Calculated properties

Q: What does r²SCAN+rVV10 give for an unsupported (101̄0) slab of corundum-type α-Al₂O₃ (space group R3̄c) containing 12 cation layers (indices for (a, b, c) = (4.8, 4.8, 13.0) Å, substitutional NH on O sites, 3 per 62 Å² on each side) (remark: not checked against measurements)?
A: The surface stress along the 4.75 Å cell edge (tensile positive) is 3.13 N/m, the surface stress perpendicular to the 4.75 Å cell edge (tensile positive) is 2.64 N/m and the magnitude of the surface stress fxy (x along the 4.75 Å cell edge) is 0.27 N/m.